Computed values

HSE06 predicts that Al₃N₂P in I4̄m2, No. 119 has a lowest zone-center optical phonon frequency (negative if imaginary) of 186.8 1/cm.

PBEsol gives Pt₆AuMn in Fm3̄m, No. 225 (remark: not the ground state) a lowest zone-center optical phonon frequency (negative if imaginary) of 81.32 1/cm.